{"formula": "AgCo3", "sg": "Pm-3m, No. 221", "xc": "DFT (PBE)", "mixing enthalpy (reference states: Ag and Co, both in space group Fm-3m) [meV atom⁻¹]": 340.3, "Poisson's ratio from the Hill-averaged bulk and shear moduli": 0.297, "longitudinal wave velocity of the polycrystalline aggregate [km/s]": 5.415, "polycrystalline transverse sound velocity [km/s]": 2.911, "Debye temperature from elastic constants [K]": 415.5}